DFT results

We ran PBE on Al6Co6Er (space group Immm, No. 71) and found that its formation energy from the elements is -0.4 eV/atom.
We ran PBE on VBiCs4Cl12 (space group P-3m1, No. 164) and found that its formation energy from the elements is -1.5 eV/atom.
We ran PBE+D3(BJ) on Cu2SiP2Cl2 (space group Fmm2) and found that its formation energy from the elements is -0.2 eV/atom.
We ran PBE on rock-salt SiC (space group Fm-3m, No. 225) and found that its formation energy from the elements is 0.5 eV/atom. Measurements on SiC (phase not stated) find a formation enthalpy of -15 kcal/mol (298 K).